Computed values

Within DFT (r2SCAN), interstitial O2 in an amorphous In–Ga–Zn oxide with atomic ratio In:Ga:Zn = 1:1:2 (Fermi energy at the conduction band edge, relative to gaseous O2) (remark: a learned potential made the glass; not checked against measurements, and a related check on crystals missed; without dispersion) is found to have a standard deviation of the defect formation energy over void-adjacent sites (q = -2) of 0.56 eV.

interstitial N2 in an amorphous In–Ga–Zn oxide with atomic ratio In:Ga:Zn = 1:1:4 (Fermi energy at the conduction band edge, relative to gaseous N2) was studied in DFT (r2SCAN) (remark: a learned potential made the glass; not checked against measurements; without dispersion), where its standard deviation of the defect formation energy over void-adjacent sites (q = 0) equals 0.28 eV.